the gas-phase dissociation YEt2(OH) → YEt(OH) + C2H5 was studied in ωB97M-V//ωB97X-D3(BJ) (remark: not checked against measurements), where its bond dissociation energy at 0 K equals 2.76 eV.

a regular Ge-Ge bond near the interface of nitrided GeO2 on Ge(001) (1.1 Å into the Ge from interface 2) was studied in r2SCAN (remark: one site in one model; shallow levels aren't counted), where its stable defect charge state q from VBM to CBM of Ge equals 0.00 e.